Computed values

Fe2SnSi3 (I4mm)
functional: DFT-PBEsol
atomic volume: 14 Å3/atom

rhombohedral ReB2 (rhenium diboride) (R-3m, No. 166)
functional: DFT-PBEsol
density of states within about 0.2 eV of the Fermi energy: 0.280 states/eV per atom

cubic ZrRuRhGa (F-43m, No. 216)
functional: WC
density of states within about 0.2 eV of the Fermi energy: 0.102 states/eV per atom

SnPb2O6 (C2/m)
functional: N12
ΔH_f: -1.1 eV atom⁻¹

trigonal BAl3SbAs3 (P3m1, No. 156)
functional: DFT-r2SCAN
atomic volume: 22 Å3/atom

orthorhombic Sc2Ni2Ga (Immm, No. 71), using the Sc2Ni2Si cell parameters
functional: DFT-r2SCAN
mean distance to the closest neighbouring atom: 2.478 Å
Ga-site bond length averaged over the 4 nearest neighbours: 2.366 Å

rhombohedral KInC2O6 (R-3, No. 148), +0.8% biaxial strain parallel to (0001)
functional: evGW0@r2SCAN
computed min. direct gap: 7.533 eV

Ag2MnSnS4 (I-42m)
functional: DFT-PBEsol
remark: doubtful: the gap is so narrow that the bands may be inverted
direction-averaged hole mass m_h (harmonic mean): 1.320 m0

trigonal Ru2Ga2Ge (P-3m1, No. 164)
functional: PBEsol+DMFT
largest long-lived d-shell local moment in the paramagnetic state: 0.069 μ_B
largest unscreened (instantaneous) d-shell local moment: 1.464 μ_B
quasiparticle mass renormalization: 1.127

hexagonal ScIn3O6 (P-6m2, No. 187)
functional: SevenNet-l3i5 (machine-learned potential)
atomic volume: 14 Å3/atom

tetragonal La2TiNbGe2 (P-4m2, No. 115), -1% biaxial strain parallel to (001)
functional: HISS
frequency of the lowest Γ-point optical mode (negative values denote imaginary frequencies): 84.99 cm-1

Mg2PN3 (Cmc21), -0.5% uniaxial strain along [001]
functional: r2SCAN+D3(BJ)
remark: without LO-TO splitting
highest phonon wavenumber at q = 0 (without LO–TO splitting): 1014 cm-1

tetragonal YAgIn5 (P4/mmm, No. 123)
functional: PET-OMAD-S (machine-learned potential)
G_H: 15.58 GPa
Hill Young's modulus E_H: 42.89 GPa
elastic modulus C11: 80.11 GPa
elastic modulus C12: 36.49 GPa
elastic modulus C13: 52.88 GPa
elastic modulus C33: 78.67 GPa

orthorhombic La3Zn2Ge (Cmmm, No. 65)
functional: DFT-HSE06
ΔH_f: -0.5 eV atom⁻¹

orthorhombic MnCo (Pmma, No. 51), +0.5% biaxial strain parallel to (001)
functional: PET-OMat-S (machine-learned potential)
remark: without LO-TO splitting
highest phonon wavenumber at q = 0 (without LO–TO splitting): 282 cm-1

RbGaGe (P63/mmc), on the lattice of KGaGe
functional: r2SCAN0
computed min. direct gap: 1.812 eV

tetragonal NbS (niobium monosulfide) (I4_1md, No. 109)
functional: WC
computed band-gap energy: 0.0 eV

trigonal Li2SrPbBi2 (P-3m1, No. 164)
functional: TASK
lowest photon energy hν with α ≥ 10 μm⁻¹: 1.329 eV
optical reflectance for 589 nm light: 53.27 %
index of refraction at 589 nm: 5.205
optical extinction coefficient at a wavelength of 589 nm: 2.459
index of refraction at 193 nm: 1.274
optical extinction coefficient at a wavelength of 193 nm: 1.455

Fe4CoNi (P2/m)
functional: SevenNet-l3i5 (machine-learned potential)
atomic volume: 12 Å3/atom

monoclinic AgCdScSe3 (Cm, No. 8)
functional: DFT (LDA)
atomic volume: 26 Å3/atom

tetragonal YSbO4 (I4_1/a, No. 88)
functional: r2SCAN+D3(BJ)
computed band-gap energy: 3.3 eV

monoclinic LiCuGa2Se3S (Cm, No. 8)
functional: DFT-PBEsol
v_L (polycrystal): 4.393 km/s
isotropic aggregate V_S: 2.315 km/s
Debye characteristic temperature from elastic data: 278.8 K

hexagonal TiGaAl (P-6m2, No. 187)
functional: DFT-PBEsol
remark: without LO-TO splitting
highest phonon wavenumber at q = 0 (without LO–TO splitting): 355 cm-1

trigonal Ta2Nb4C3 (P3m1, No. 156)
functional: DFT-PBEsol
room-temperature resistivity: 28 μΩ cm